Simulation summary

formula & symmetry & case & theory & result \\
\hline
Mg2SiO4 (dimagnesium silicate) & #164 & -2.4% biaxial strain parallel to (0001), zero out-of-plane strain & rigid-ion Morse (force field) & E_strain 9.940 meV/atom; average in-plane stress (tensile positive) -6.593 GPa \\
TiNi2Pt & #123 & (001) in-plane biaxial strain of -3% & EAM (force field) & E_strain 8.153 meV/atom; average in-plane stress (tensile positive) -3.551 GPa \\
BaCaAsH & #186 & - & HSE06 hybrid DFT & calculated VBM–CBM gap 2.41 eV \\
Fe6Al5Ge & #65 & - & DFT (PBEsol) & density of states within about 0.4 eV of the Fermi energy 1.075 states/eV per atom; DOS spin polarization near E_F -47.11 %; largest local magnetic moment (spin contribution) 0.691 μB \\